Computed values

revTPSS gives Ca$_{3}$Hf$_{2}$O$_{7}$ (space group I4/mmm) a computed band gap of 3.61 eV.